Formula & Space group & System & Theory & Result & experiment \\
\hline
K1 O2 Sm1 & #194 & - & DFT-PBEsol & cell length a 3.577 Å; c-axis lattice parameter 14.14 Å; density 4.692 g/cc; mean nearest-neighbor separation 2.363 Å & K1 O2 Sm1 (α-NaFeO2 type, R-3m): density 5.43 g/cm³ (powder, directly measured, not X-ray density) \\
h-BN & P63/mmc & +0.75% biaxial strain in the (0001) plane & rev-vdW-DF2 & cell length a 2.529 Å; c-axis lattice parameter 6.556 Å; density 2.270 g/cc; mean nearest-neighbor separation 1.460 Å; shortest N–X distance (X in the first shell) 1.460 Å; longest center-to-vertex distance in the N coordination polyhedron 1.460 Å & unstrained BN (hexagonal (h-BN), P63/mmc): a = 2.5, c = 6.6 Å; unstrained BN (hexagonal, P63/mmc): density 2.25 g/cm³ (theoretical) \\
K2 Nb1 O6 Ta1 & #38 & - & DFT-PBEsol & cell length a 3.982 Å; cell parameter along the b axis 7.964 Å; c-axis lattice parameter 8.031 Å; density 5.843 g/cc; mean nearest-neighbor separation 2.119 Å; shortest Nb–X distance (X in the first shell) 1.907 Å & - \\
TaNb2W4Al & P4/mmm & - & DFT (r2SCAN) & cell length a 4.573 Å; c-axis lattice parameter 6.353 Å; density 14.12 g/cc; mean nearest-neighbor separation 2.775 Å; shortest Al–X distance (X in the first shell) 2.803 Å; longest center-to-vertex distance in the Al coordination polyhedron 2.803 Å & - \\
Bi1 Ge2 Sb3 Te8 & #8 & at p = 2 GPa & DFT (r2SCAN) & cell length a 26.39 Å; cell parameter along the b axis 4.251 Å; c-axis lattice parameter 7.398 Å; density 6.995 g/cc; mean nearest-neighbor separation 2.922 Å; shortest Sb–X distance (X in the first shell) 2.958 Å & - \\
MoSSe & P-3m1 & - & PBE+D3(BJ) & cell length a 3.211 Å; c-axis lattice parameter 12.40 Å; density 6.212 g/cc; mean nearest-neighbor separation 2.444 Å & - \\
Ge6 Si5 Sn1 & #25 & -1.5% axial strain in the [010] direction & DFT-PBEsol & cell length a 3.992 Å; cell parameter along the b axis 11.82 Å; c-axis lattice parameter 5.664 Å; density 4.319 g/cc; mean nearest-neighbor separation 2.409 Å; shortest Ge–X distance (X in the first shell) 2.381 Å & - \\
NiAs-type NiSb & - & +2% axial strain in the [0001] direction & DFT (r2SCAN) & cell length a 3.905 Å; c-axis lattice parameter 5.233 Å; density 8.671 g/cc; mean nearest-neighbor separation 2.607 Å; shortest Sb–X distance (X in the first shell) 2.607 Å; longest center-to-vertex distance in the Sb coordination polyhedron 2.607 Å & unstrained NiSb (NiAs type, P63/mmc): a = 3.94, c = 5.14 Å; unstrained NiSb (hexagonal, P63/mmc): density 8.23 g/cm³ \\